First-principles data

r2SCAN+rVV10+SOC predicts that a neutral S interstitial in CuSbSnS4 in Imma (28-atom cell, from the pure elements) has an E$_f$ of 1.00 eV.

GAM gives a neutral vacant Si site (next to 4 Hf, 1 Si and 4 Ta) in monoclinic Hf$_2$Ta$_3$Si$_4$ in P2$_1$/c (36-atom cell, from the pure elements) (remark: doubtful: it includes the strain energy of another functional's geometry) an E$_f$ of 4.00 eV.

LDA gives a neutral vacant Au site in tetragonal NiAuIn$_4$ in P4/mmm (24-atom cell, from the pure elements) (remark: doubtful: it includes the strain energy of another functional's geometry) an E$_f$ of 1.50 eV.

PBEsol predicts that neutral O at an interstitial site in monoclinic CaPd$_4$Au$_8$ in C2/m (26-atom cell, from the pure elements) has an E$_f$ of -0.47 eV.

r2SCAN+SOC predicts that a neutral Zr-on-Hf antisite in HfZr3Bi4 in Pmmn (32-atom cell, from the pure elements) (remark: doubtful: it includes the strain energy of another functional's geometry) has an E$_f$ of -0.43 eV.

TM predicts that a neutral S-on-B antisite defect in orthorhombic CuBSSe in I2$_1$2$_1$2$_1$ (32-atom cell, from the pure elements) (remark: doubtful: it includes the strain energy of another functional's geometry) has an E$_f$ of 2.71 eV.

PBEsol predicts that neutral H at an interstitial site in monoclinic Zn$_7$Al in C2/m (32-atom cell, Al-rich) has an E$_f$ of 0.76 eV.

HSE06 predicts that a neutral Mg-on-Y antisite in MgLa2Y in C2/m (32-atom cell, from the pure elements) (remark: doubtful: it includes the strain energy of another functional's geometry) has an E$_f$ of 0.13 eV.

HSE06 gives a neutral vacant Ge site in orthorhombic Si$_2$GeSn in Imm2 (32-atom cell, from the pure elements) (remark: doubtful: it includes the strain energy of another functional's geometry) an E$_f$ of 3.71 eV.

PBEsol gives a neutral vacant Mo site in tetragonal Nb$_3$Mo in P4/mmm (32-atom cell, Mo-rich) an E$_f$ of 3.21 eV.

r2SCAN gives a neutral vacant Se site in orthorhombic Pb$_4$S$_3$Se in Cmmm (32-atom cell, from the pure elements) an E$_f$ of 2.50 eV.

HSE06 predicts that a neutral vacant Ge site (site 4 of 9) in triclinic Sn$_3$Ge$_9$Si$_2$ in P1 (28-atom cell, from the pure elements) (remark: doubtful: it includes the strain energy of another functional's geometry) has an E$_f$ of 2.64 eV.

PBEsol gives a neutral Zr vacancy (VZr) (site 2 of 2) in Zr2TiRuN4 in P2_1/m (32-atom cell, μi = μi(pure element)) an E$_f$ of 3.79 eV.

HSE06 predicts that a neutral Cd-on-K antisite defect (8-fold site) in rhombohedral K$_4$CdCl$_6$ in R-3c (44-atom cell, from the pure elements) (remark: doubtful: it includes the strain energy of another functional's geometry) has an E$_f$ of 3.67 eV.

r2SCAN+SOC predicts that a neutral F interstitial in Cs4TlBi3 in Pmm2 (32-atom cell, from the pure elements) has an E$_f$ of -4.62 eV.

PBEsol gives a neutral vacant O site (next to 1 Hf and 2 Ti) in orthorhombic HfTiO$_4$ in Pnc2 (24-atom cell, from the pure elements) an E$_f$ of 6.04 eV.

r2SCAN+SOC gives neutral N at an interstitial site in hexagonal Zr$_5$Sb$_3$P in P6$_3$/mcm (36-atom cell, from the pure elements) (remark: doubtful: it includes the strain energy of another functional's geometry) an E$_f$ of 0.45 eV.

PET-OMat-S (machine-learned potential) predicts that a neutral N interstitial in Nb7Ir6 in R-3m (52-atom cell, Ir-rich) has an E$_f$ of -0.27 eV.

r2SCAN gives a neutral Se interstitial in triclinic Pt$_4$SSe$_5$Te$_2$ in P1 (24-atom cell, from the pure elements) (remark: doubtful: it includes the strain energy of another functional's geometry) an E$_f$ of 2.16 eV.

r2SCAN predicts that a neutral vacant Sc site (next to 4 Au, 4 Rh and 6 Sc) in tetragonal Sc$_3$RhAu$_2$ in P4/mmm (24-atom cell, from the pure elements) has an E$_f$ of 2.88 eV.

LAK gives a neutral vacant O site in tetragonal CdO in I4/m (24-atom cell, Cd-rich) (remark: doubtful: it includes the strain energy of another functional's geometry) an E$_f$ of 0.09 eV.

r2SCAN predicts that a neutral S vacancy in Cu3AsS4 in P-43m (32-atom cell, from the pure elements) has an E$_f$ of 0.97 eV.

r2SCAN predicts that a neutral vacant In site (site 2 of 3) in tetragonal ScZr$_4$In$_5$ in P4/mmm (40-atom cell, from the pure elements) has an E$_f$ of 2.48 eV.

PET-MAD-S 1.6 (machine-learned potential) gives a neutral Sb vacancy in BaNi2SnSb in P4/nmm (30-atom cell, from the pure elements) an E$_f$ of 2.29 eV.